Calculated properties

Compound & System & Functional & Remark & Quadrupole coupling C_Q of ¹⁷O [MHz] & Field-gradient asymmetry η \\
\hline
InGaZnO4 quenched into the amorphous state at 3 K ps⁻¹ & O atom (bonded to 3 In and 1 Ga at 2.06 to 2.35 Å), pristine, quenched model 7 & r²SCAN & such values missed their lab check; a learned potential made the glass & 2.90 & 0.78 \\